Calculated properties

We ran PET-OMat-S (machine-learned potential) on a neutral vacant Nb site (site 2 of 2) in monoclinic NbTaC2 in No. 10 (24-atom simulation cell, with respect to the elemental phases) and found that its energy of formation is 3.85 eV. We ran HSE on a neutral vacant Te site in cubic RuSeTe in No. 198 (24-atom simulation cell, with respect to the elemental phases) (remark: doubtful: it includes the strain energy of another functional's geometry) and found that its energy of formation is 4.24 eV. We ran r²SCAN on a neutral Ag-on-Cl antisite defect (5-fold site) in tetragonal AgCsCl3 in No. 139 (40-atom simulation cell, with respect to the elemental phases) and found that its energy of formation is 1.25 eV. When a neutral N vacancy in ZrNb5N6 in R32 (48-atom cell, from the pure elements) is calculated with SevenNet-l3i5 (machine-learned potential), the energy of formation is 1.95 eV.